PBEsol gives a neutral Fe-on-Ag antisite defect (Fe_Ag) (site 2 of 2) in FeAg₂ZnO₄ (iron silver zinc oxide) in P2/m, #10 (32-atom supercell) a density of states N(E) averaged over approximately EF ± 0.4 eV of 0.437 states/eV per atom, a spin polarisation of the electronic states near the Fermi level of -84.24 %, a total spin magnetic moment of the cell of 10.99 μ_B and a maximum site-projected spin moment of 2.805 μ_B.
AM05 gives RuRhAl₂ intermetallic in P4/mmm, #123 a density of states N(E) averaged over approximately EF ± 0.4 eV of 0.454 states/eV per atom.